Relaxed structures from a DFT study of C on P's site at the In core of the 90° Shockley partial in InP (F-43m)

They can include metastable forms and reference structures, such as a clean host or a free molecule. Learned potentials proposed many of the starting structures, and made any amorphous part.

The defect in the dipole's cell (CIn288P287, charge +3), relaxed in r2SCAN:
576
Lattice="20.4103 -20.5032 0.021 22.9027 20.5032 -0.0398 0 0 16.707" pbc="T T T"
In 23.609 -16.655 0.027
P 16.279 -14.096 0.012
P 23.506 -14.099 0.013
In 18.696 -13.24 0.01
In 25.88 -13.195 0.008
P 11.417 -10.674 0.025
In 8.966 -6.372 0.024
In 16.327 -6.374 0.009
In 30.705 -6.423 0.015
P 30.786 -3.86 0
P 37.701 -3.928 -0.005
P 8.891 -3.8 0.028
P 16.476 -3.805 0.01
In 3.969 -2.989 0.018
P 19.284 -0.456 0.007
In 1.127 0.427 0.015
P 36.88 2.932 -0.008
P 7.928 2.983 -0.004
P 14.925 3.031 -0.006
In 17.352 3.872 0.006
P 17.415 6.41 -0.004
P 24.587 6.417 -0.015
P 31.877 6.356 0.036
In 34.303 7.242 -0.006
In 19.818 7.266 -0.012
In 27.013 7.264 -0.005
P 12.651 9.802 -0.017
P 19.832 9.816 -0.004
P 27.053 9.827 -0.009
In 15.046 10.639 0.025
In 22.231 10.685 -0.014
In 29.474 10.681 0.009
P 22.184 13.243 -0.018
P 29.454 13.251 -0.01
In 17.399 14.03 -0.009
In 24.588 14.097 -0.021
P 24.464 16.655 -0.035
In 19.648 17.494 -0.032
P 3.565 -0.447 0.093
In 8.276 0.425 0.081
In 31.86 3.776 0.107
P 15.011 13.181 0.081
In 15.179 0.529 0.219
In 33.191 -3.084 0.282
P 33.938 -0.614 0.898
P 36.011 -0.629 1.741
In 12.694 -6.279 2.038
P 12.835 -3.682 1.958
In 15.357 -2.642 2.023
P 30.04 -0.495 1.994
P 22.936 -0.44 2.024
In 25.379 0.448 1.971
In 40.868 0.446 2.047
In 11.502 0.672 1.971
In 9.037 7.324 2.04
P 17.629 -17.51 2.094
In 20.036 -16.649 2.104
P 19.91 -14.095 2.098
P 27.077 -14.059 2.082
In 15.026 -13.275 2.101
In 22.312 -13.241 2.1
P 15.035 -10.692 2.097
P 22.284 -10.685 2.087
P 29.442 -10.65 2.078
In 31.856 -9.883 2.082
In 10.219 -9.767 2.116
In 17.461 -9.832 2.091
In 24.679 -9.816 2.089
P 31.848 -7.351 2.086
P 17.523 -7.261 2.084
P 24.719 -7.263 2.078
P 10.253 -7.17 2.104
In 19.951 -6.413 2.078
In 27.116 -6.409 2.079
P 20.096 -3.853 2.069
P 27.225 -3.854 2.064
P 5.237 -3.82 2.113
In 36.52 -3.141 2.098
In 22.521 -2.981 2.062
In 29.624 -3.036 2.084
In 7.655 -2.934 2.147
C 15.785 -0.436 2.051
In 17.949 0.295 2.071
P 18.45 2.876 2.062
P 4.395 2.973 2.087
P 25.692 2.994 2.05
P 11.378 3.163 2.072
In 35.543 3.714 2.078
In 20.846 3.819 2.059
In 28.154 3.824 2.064
In 6.743 3.903 2.061
In 13.807 3.936 2.093
P 35.504 6.312 2.069
P 20.98 6.38 2.073
P 28.235 6.392 2.076
P 13.83 6.46 2.072
In 30.673 7.236 2.128
In 16.24 7.267 2.084
In 23.387 7.267 2.073
P 16.243 9.805 2.106
P 23.429 9.828 2.075
P 30.708 9.821 2.095
In 18.637 10.663 2.085
In 25.842 10.69 2.077
P 18.589 13.212 2.088
P 25.815 13.254 2.07
In 20.976 14.086 2.072
In 28.231 14.117 2.079
P 20.848 16.641 2.057
In 23.235 17.509 2.054
P 22.872 20.057 2.065
In 34.23 -6.532 2.216
In 4.816 0.433 2.152
P 33.028 2.883 2.245
P 7.299 -0.38 2.281
P 34.17 -3.997 2.405
In 32.347 0.415 2.64
In 14.856 0.379 3.876
P 12.412 -0.475 4.013
In 28.82 0.428 4.029
In 37.094 0.426 3.992
In 16.305 -6.348 4.139
P 16.423 -3.769 4.111
In 11.621 -2.961 4.087
In 26.09 -2.981 4.149
P 19.3 -0.464 4.106
P 26.428 -0.435 4.115
P 39.579 -0.438 4.062
In 21.749 0.436 4.104
P 14.954 2.943 4.114
P 22.05 2.982 4.141
P 36.851 2.968 4.148
In 17.338 3.849 4.12
In 39.291 3.835 4.134
In 24.481 3.855 4.137
P 10.239 6.552 4.138
P 24.454 16.65 4.145
In 19.647 17.526 4.133
P 21.236 -17.523 4.191
In 23.627 -16.659 4.199
P 16.274 -14.108 4.183
P 23.505 -14.108 4.188
In 18.692 -13.249 4.183
In 25.889 -13.241 4.185
P 11.42 -10.683 4.195
P 18.674 -10.686 4.175
P 25.851 -10.694 4.176
In 13.832 -9.776 4.173
In 21.088 -9.835 4.175
In 28.24 -9.85 4.171
P 21.14 -7.276 4.164
P 28.247 -7.315 4.168
P 13.864 -7.184 4.153
In 30.662 -6.586 4.181
In 23.544 -6.405 4.165
In 9.029 -6.274 4.193
P 30.642 -4.065 4.157
P 37.712 -3.902 4.199
P 23.685 -3.849 4.151
P 9.063 -3.659 4.204
In 3.953 -2.993 4.192
In 18.902 -3.005 4.164
P 3.6 -0.443 4.212
In 1.172 0.432 4.17
P 29.346 2.947 4.175
P 7.867 3.094 4.176
In 10.198 4.041 4.182
P 31.873 6.349 4.24
P 17.41 6.395 4.165
P 24.599 6.415 4.154
In 34.306 7.229 4.163
In 12.651 7.312 4.158
In 19.81 7.258 4.157
In 27.024 7.275 4.158
P 12.645 9.84 4.166
P 19.83 9.808 4.167
P 27.073 9.844 4.16
In 15.055 10.627 4.202
In 22.228 10.681 4.163
In 29.497 10.718 4.173
P 22.182 13.237 4.159
P 29.508 13.303 4.16
In 17.401 14.048 4.182
In 24.584 14.093 4.156
In 31.845 3.769 4.328
P 15.032 13.16 4.257
In 8.385 0.587 4.429
In 32.928 -3.12 4.483
P 32.248 -0.632 5.12
In 10.9 0.67 5.713
P 30.167 -0.631 5.939
P 36.129 -0.502 6.136
In 13.798 3.896 6.149
P 17.517 -7.238 6.227
In 19.951 -6.419 6.249
P 20.109 -3.86 6.239
P 27.189 -3.888 6.25
In 29.585 -3.125 6.231
In 22.53 -2.977 6.239
P 15.748 -0.457 6.151
P 22.893 -0.431 6.215
In 18.218 0.418 6.216
In 40.835 0.432 6.152
In 25.319 0.461 6.221
P 18.466 2.971 6.231
P 25.665 3.002 6.236
P 11.415 3.111 6.2
In 20.884 3.847 6.234
In 28.113 3.851 6.233
P 13.84 6.431 6.224
P 20.991 6.401 6.246
In 9.041 7.327 6.243
In 16.238 7.266 6.248
In 23.4 7.27 6.243
P 23.431 9.828 6.249
In 25.845 10.681 6.249
P 25.809 13.242 6.243
In 20.98 14.096 6.244
In 28.224 14.096 6.244
P 20.845 16.654 6.225
In 23.234 17.521 6.231
P 22.876 20.073 6.206
P 17.606 -17.52 6.266
In 20.021 -16.663 6.275
P 19.9 -14.106 6.274
P 27.078 -14.058 6.289
In 22.304 -13.252 6.275
In 15.069 -13.229 6.27
P 15.05 -10.658 6.257
P 22.276 -10.695 6.266
P 29.444 -10.645 6.267
In 31.855 -9.865 6.284
In 10.212 -9.788 6.283
In 17.472 -9.808 6.254
In 24.671 -9.828 6.262
P 24.708 -7.276 6.255
P 31.849 -7.331 6.292
P 10.231 -7.194 6.281
In 27.106 -6.439 6.259
In 12.668 -6.331 6.267
P 5.218 -3.848 6.272
P 12.739 -3.732 6.278
In 7.628 -2.956 6.275
In 15.258 -3.002 6.254
In 36.513 -3.049 6.271
In 4.686 0.432 6.338
P 4.385 2.98 6.278
In 35.637 3.839 6.277
In 6.738 3.903 6.282
P 28.22 6.411 6.255
P 35.554 6.4 6.253
In 30.654 7.256 6.304
P 16.245 9.804 6.288
P 30.695 9.832 6.269
In 18.642 10.655 6.256
P 18.6 13.203 6.26
In 34.241 -6.522 6.361
P 7.088 -0.444 6.381
P 33.215 2.937 6.427
P 34.195 -3.982 6.479
In 33.846 0.462 6.816
P 10.84 -0.377 8.153
P 26.618 -0.426 8.234
In 29.115 0.437 8.177
In 37.369 0.401 8.169
P 18.669 -10.674 8.348
P 21.137 -7.271 8.342
P 13.89 -7.243 8.333
In 16.333 -6.422 8.337
In 23.545 -6.401 8.342
P 16.479 -3.854 8.325
P 37.701 -3.928 8.349
P 23.694 -3.838 8.329
In 18.933 -3.008 8.328
In 26.1 -2.955 8.33
In 11.31 -2.937 8.298
P 19.333 -0.464 8.317
P 39.761 -0.453 8.286
In 21.754 0.44 8.312
In 15.067 0.67 8.253
P 36.879 2.932 8.345
P 7.933 2.986 8.349
P 22.056 2.986 8.325
P 29.377 2.976 8.301
P 14.914 3.143 8.316
In 39.294 3.848 8.328
In 17.371 3.905 8.32
In 24.481 3.868 8.327
In 10.247 3.962 8.283
P 17.418 6.437 8.343
P 24.59 6.421 8.338
P 10.248 6.486 8.317
In 34.301 7.236 8.346
In 12.655 7.266 8.315
In 19.827 7.279 8.336
In 27.016 7.266 8.347
P 12.654 9.797 8.335
P 19.835 9.826 8.348
P 27.053 9.828 8.344
In 22.235 10.691 8.338
P 22.187 13.248 8.334
P 29.452 13.251 8.341
In 17.399 14.03 8.343
In 24.592 14.1 8.331
P 24.467 16.658 8.318
In 19.648 17.494 8.321
P 21.223 -17.523 8.367
In 23.611 -16.654 8.379
P 16.277 -14.095 8.364
P 23.507 -14.099 8.366
In 18.695 -13.239 8.361
In 25.881 -13.194 8.361
P 11.413 -10.681 8.377
P 25.871 -10.648 8.353
In 13.838 -9.82 8.354
In 21.086 -9.832 8.353
In 28.265 -9.792 8.351
P 28.301 -7.246 8.35
In 8.963 -6.376 8.371
In 30.706 -6.425 8.371
P 30.786 -3.861 8.355
P 8.886 -3.801 8.377
In 3.973 -2.987 8.369
P 3.574 -0.444 8.441
In 1.133 0.428 8.367
In 8.298 0.432 8.429
P 31.874 6.353 8.388
In 15.048 10.639 8.377
In 29.474 10.681 8.36
P 15.011 13.181 8.435
In 31.859 3.774 8.46
In 33.191 -3.085 8.636
P 33.937 -0.615 9.252
P 36.01 -0.629 10.095
P 12.73 -3.762 10.322
P 30.036 -0.495 10.349
In 25.385 0.448 10.326
In 11.517 0.663 10.325
P 17.629 -17.51 10.447
P 27.079 -14.056 10.434
P 15.033 -10.697 10.449
P 22.282 -10.686 10.441
P 29.444 -10.652 10.432
In 31.861 -9.891 10.438
In 17.46 -9.841 10.444
In 24.677 -9.816 10.442
P 31.85 -7.358 10.44
P 17.519 -7.27 10.438
P 24.718 -7.262 10.431
In 12.663 -6.356 10.397
In 19.948 -6.425 10.431
In 27.115 -6.409 10.433
P 20.102 -3.861 10.423
P 27.225 -3.853 10.418
In 15.234 -3.004 10.38
In 22.529 -2.979 10.415
In 29.624 -3.036 10.437
P 15.738 -0.451 10.389
P 22.94 -0.437 10.38
In 18.21 0.433 10.402
In 40.868 0.446 10.399
P 4.396 2.973 10.44
P 18.471 2.979 10.412
P 25.692 2.994 10.404
P 11.367 3.152 10.428
In 35.541 3.711 10.431
In 28.154 3.822 10.418
In 6.743 3.907 10.413
In 20.89 3.855 10.413
P 35.502 6.309 10.422
P 20.991 6.407 10.426
P 28.232 6.388 10.429
P 13.829 6.464 10.427
In 9.041 7.322 10.394
In 16.241 7.269 10.44
In 23.399 7.281 10.427
P 23.433 9.838 10.429
P 30.697 9.81 10.449
In 18.638 10.665 10.439
In 25.846 10.695 10.431
P 18.59 13.214 10.441
P 25.817 13.258 10.424
In 20.977 14.087 10.426
In 28.232 14.118 10.432
P 20.849 16.642 10.41
In 23.236 17.51 10.406
P 22.874 20.058 10.414
In 20.035 -16.647 10.457
P 19.908 -14.092 10.451
In 15.025 -13.279 10.454
In 22.312 -13.241 10.453
In 10.207 -9.791 10.47
P 10.223 -7.199 10.46
P 5.238 -3.819 10.467
In 36.52 -3.141 10.452
In 7.655 -2.932 10.498
In 4.822 0.434 10.502
In 13.779 3.943 10.458
In 30.669 7.227 10.482
P 16.243 9.806 10.461
In 34.231 -6.534 10.57
P 7.31 -0.377 10.627
P 33.026 2.881 10.598
P 34.17 -4 10.759
In 32.344 0.414 10.993
In 37.095 0.425 12.345
P 12.345 -0.488 12.4
P 39.58 -0.438 12.414
In 28.816 0.428 12.386
P 21.235 -17.523 12.543
P 16.273 -14.108 12.537
P 23.505 -14.109 12.541
In 18.691 -13.247 12.539
In 25.889 -13.241 12.538
P 18.671 -10.683 12.535
P 25.851 -10.694 12.529
In 28.24 -9.85 12.524
In 13.83 -9.793 12.531
In 21.086 -9.837 12.529
P 21.138 -7.278 12.519
P 28.247 -7.315 12.521
P 13.861 -7.202 12.516
In 30.662 -6.587 12.533
In 16.311 -6.393 12.518
In 23.543 -6.405 12.519
P 30.642 -4.066 12.51
P 16.427 -3.815 12.501
P 23.686 -3.848 12.505
In 3.953 -2.993 12.547
In 11.598 -2.992 12.486
In 18.904 -3.005 12.503
In 26.091 -2.98 12.503
P 19.33 -0.461 12.493
P 26.423 -0.433 12.475
In 1.171 0.432 12.52
In 21.779 0.437 12.48
In 14.705 0.48 12.537
P 29.344 2.946 12.53
P 14.939 3.004 12.498
P 22.056 2.986 12.501
P 36.851 2.968 12.501
P 7.86 3.099 12.53
In 39.291 3.834 12.487
In 17.346 3.861 12.514
In 24.487 3.857 12.494
In 10.195 4.036 12.547
P 17.407 6.404 12.525
P 24.6 6.416 12.509
P 10.24 6.547 12.493
In 34.304 7.221 12.518
In 12.655 7.299 12.527
In 19.811 7.263 12.516
In 27.025 7.274 12.514
P 12.647 9.829 12.525
P 19.83 9.812 12.523
P 27.071 9.843 12.515
In 22.228 10.682 12.518
In 29.494 10.713 12.529
P 22.182 13.238 12.513
P 29.501 13.298 12.516
In 17.401 14.046 12.536
In 24.585 14.094 12.511
P 24.454 16.651 12.499
In 19.647 17.525 12.486
In 23.626 -16.66 12.552
P 11.416 -10.692 12.55
In 9.02 -6.285 12.555
P 37.712 -3.903 12.553
P 9.047 -3.668 12.564
P 3.599 -0.443 12.559
P 31.871 6.345 12.595
In 15.056 10.622 12.559
P 15.032 13.156 12.612
In 31.843 3.765 12.683
In 32.928 -3.121 12.837
In 8.355 0.592 12.793
P 32.248 -0.632 13.473
In 10.841 0.668 14.105
P 30.167 -0.631 14.293
P 36.13 -0.502 14.489
In 40.835 0.431 14.505
P 17.605 -17.521 14.619
In 20.02 -16.663 14.628
P 19.9 -14.106 14.628
P 27.076 -14.057 14.643
In 22.304 -13.252 14.629
In 15.069 -13.23 14.627
P 15.051 -10.66 14.617
P 22.276 -10.695 14.62
P 29.443 -10.646 14.619
In 31.855 -9.866 14.637
In 10.212 -9.79 14.639
In 17.472 -9.806 14.621
In 24.671 -9.828 14.615
P 24.708 -7.276 14.608
P 31.849 -7.331 14.645
P 10.23 -7.197 14.639
P 17.517 -7.235 14.613
In 19.951 -6.416 14.604
In 27.106 -6.439 14.611
In 12.668 -6.336 14.629
P 5.213 -3.852 14.628
P 20.108 -3.857 14.582
P 27.188 -3.889 14.603
In 29.584 -3.125 14.584
In 7.622 -2.959 14.641
In 15.259 -2.997 14.633
In 22.53 -2.976 14.592
In 36.513 -3.049 14.625
P 22.889 -0.43 14.599
In 18.204 0.413 14.595
In 25.316 0.46 14.586
P 4.38 2.979 14.633
P 18.464 2.966 14.606
P 25.664 3.002 14.595
P 11.41 3.103 14.561
In 20.881 3.844 14.595
In 35.637 3.838 14.632
In 6.733 3.903 14.64
In 13.799 3.879 14.581
In 28.112 3.85 14.589
P 13.839 6.417 14.601
P 20.988 6.399 14.602
P 28.219 6.41 14.611
P 35.554 6.4 14.609
In 9.039 7.326 14.597
In 16.236 7.258 14.618
In 23.398 7.268 14.598
P 16.244 9.798 14.646
P 23.429 9.826 14.604
P 30.695 9.831 14.624
In 18.64 10.652 14.613
In 25.843 10.678 14.604
P 18.599 13.2 14.615
P 25.806 13.239 14.598
In 20.979 14.095 14.599
In 28.22 14.092 14.601
P 20.844 16.653 14.578
In 23.233 17.52 14.584
P 22.876 20.072 14.557
In 34.241 -6.523 14.714
P 12.742 -3.739 14.653
P 7.062 -0.45 14.741
P 15.733 -0.451 14.658
In 4.668 0.429 14.694
In 30.654 7.255 14.659
P 34.195 -3.982 14.832
P 33.215 2.937 14.781
In 33.846 0.462 15.169
P 10.804 -0.385 16.522
In 29.117 0.437 16.532
In 37.37 0.401 16.523
P 39.763 -0.453 16.64
P 26.621 -0.428 16.592
In 10.243 3.961 16.643
P 21.221 -17.524 16.721
P 18.672 -10.677 16.708
P 25.87 -10.649 16.706
In 13.841 -9.809 16.713
In 21.087 -9.829 16.707
In 28.264 -9.792 16.703
P 21.139 -7.268 16.695
P 13.898 -7.231 16.693
P 28.301 -7.246 16.703
In 23.547 -6.4 16.695
P 23.692 -3.839 16.683
In 18.933 -2.999 16.668
In 26.098 -2.956 16.684
In 11.323 -2.937 16.692
In 21.708 0.436 16.687
P 22.047 2.979 16.684
P 29.378 2.977 16.655
In 39.294 3.848 16.682
In 24.472 3.864 16.684
P 10.244 6.486 16.672
In 12.65 7.272 16.679
